At the LDA level, antipolar orthorhombic (Pbca) HfO2 with Ga on 9.38% of the cation sites and V on 9.38% of the cation sites (stress-free, one quasi-random Hf26Ga3V3O64 cell) (remark: not checked against measurements) shows a shortest pseudocubic lattice parameter of 4.900 Å, an intermediate edge length of the pseudocubic cell of 4.961 Å and a longest cell edge in the pseudocubic setting of 5.127 Å.
At the LDA level, Si,Ce co-doped antipolar orthorhombic Pbca Hf0.5Zr0.5O2 with 3.12% Si and 3.12% Ce on the cation sites (zero stress, one Hf15Zr15SiCeO64 special quasirandom structure (SQS)) (remark: not checked against measurements) shows a shortest pseudocubic lattice parameter of 4.972 Å, an intermediate edge length of the pseudocubic cell of 5.026 Å and a longest cell edge in the pseudocubic setting of 5.186 Å.
According to r2SCAN+rVV10, Sr,W co-doped antipolar orthorhombic Pbca HfO2 with 6.25% Sr and 6.25% W on the cation sites (zero stress, one Hf28Sr2W2O64 special quasirandom structure (SQS)) (remark: not checked against measurements) has a shortest pseudocubic lattice parameter of 5.023 Å, an intermediate edge length of the pseudocubic cell of 5.078 Å and a longest cell edge in the pseudocubic setting of 5.230 Å.
According to r2SCAN, monoclinic (P21/c) Hf0.5Zr0.5O2 with Pr on 6.25% of the cation sites and compensating vacancies on 1.56% of the O sites (stress-free, one quasi-random Hf15Zr15Pr2O63 cell) (remark: not checked against measurements) has a shortest pseudocubic lattice parameter of 5.170 Å, an intermediate edge length of the pseudocubic cell of 5.232 Å and a longest cell edge in the pseudocubic setting of 5.343 Å.
According to r2SCAN, tetragonal P42/nmc Hf0.75Zr0.25O2 with Mg substituting 6.25% of the cation sites and charge-compensating vacancies on 3.12% of the O sites (zero stress, one Hf23Zr7Mg2O62 special quasirandom structure (SQS)) (remark: not checked against measurements; the tetragonal cell is distorted, and is tetragonal only on average) has a shortest pseudocubic lattice parameter of 5.080 Å, an intermediate edge length of the pseudocubic cell of 5.081 Å and a longest cell edge in the pseudocubic setting of 5.161 Å.
At the LDA level, Ti-doped antipolar orthorhombic Pbca Hf0.75Zr0.25O2 with 3.12% of the cation sites occupied by Ti (zero stress, one Hf23Zr8TiO64 special quasirandom structure (SQS)) (remark: not checked against measurements) shows a shortest pseudocubic lattice parameter of 4.949 Å, an intermediate edge length of the pseudocubic cell of 5.001 Å and a longest cell edge in the pseudocubic setting of 5.177 Å.
At the r2SCAN level, Hf0.5Zr0.5O2:Mg (Pca2₁, 6.25% cation-site substitution, 3.12% of O sites vacant for charge balance) (lattice-matched to the polar phase's (001) plane under -2% biaxial strain, own minimum-energy orientation, cation disorder from a single Hf15Zr15Mg2O62 SQS) (remark: not checked against measurements) shows a shortest pseudocubic lattice parameter of 4.955 Å, an intermediate edge length of the pseudocubic cell of 5.132 Å and a longest cell edge in the pseudocubic setting of 5.268 Å.
At the r2SCAN level, P42/nmc tetragonal Hf0.5Zr0.5O2:(Ta,N), Ta on 12.5% of cation sites, N on 6.25% of anion sites (zero stress, one Hf14Zr14Ta4O60N4 special quasirandom structure (SQS)) (remark: not checked against measurements) shows a shortest pseudocubic lattice parameter of 5.064 Å, an intermediate edge length of the pseudocubic cell of 5.086 Å and a longest cell edge in the pseudocubic setting of 5.229 Å.
According to PBEsol, antipolar orthorhombic (Pbca) Hf0.5Zr0.5O2 doped with 6.25 cat.% Ca, charge-compensated by oxygen vacancies on 3.12% of the O sites (lattice-matched to the polar phase's (111) plane under 0% biaxial strain, own minimum-energy orientation, cation disorder from a single Hf15Zr15Ca2O62 SQS) (remark: not checked against measurements) has a shortest pseudocubic lattice parameter of 5.016 Å, an intermediate edge length of the pseudocubic cell of 5.100 Å and a longest cell edge in the pseudocubic setting of 5.252 Å.
According to LDA, antipolar orthorhombic (Pbca) Hf0.5Zr0.5O2 doped with 3.12 cat.% Ba, charge-compensated by oxygen vacancies on 1.56% of the O sites (lattice-matched to the polar phase's (111) plane under +3% biaxial strain, own minimum-energy orientation, cation disorder from a single Zr16Hf15BaO63 SQS) (remark: not checked against measurements) has a shortest pseudocubic lattice parameter of 5.060 Å, an intermediate edge length of the pseudocubic cell of 5.103 Å and a longest cell edge in the pseudocubic setting of 5.277 Å.
According to LDA, Al,P co-doped antipolar orthorhombic Pbca Hf0.5Zr0.5O2 with 3.12% Al and 3.12% P on the cation sites (zero stress, one Hf15Zr15AlPO64 special quasirandom structure (SQS)) (remark: not checked against measurements) has a shortest pseudocubic lattice parameter of 4.964 Å, an intermediate edge length of the pseudocubic cell of 5.019 Å and a longest cell edge in the pseudocubic setting of 5.185 Å.
At the LDA level, P42/nmc tetragonal HfO2:(La,H), La on 6.25% of cation sites, H on 3.12% of anion sites (zero stress, one Hf30La2O62H2 special quasirandom structure (SQS)) (remark: not checked against measurements; the tetragonal cell is distorted, and is tetragonal only on average) shows a shortest pseudocubic lattice parameter of 5.039 Å, an intermediate edge length of the pseudocubic cell of 5.066 Å and a longest cell edge in the pseudocubic setting of 5.107 Å.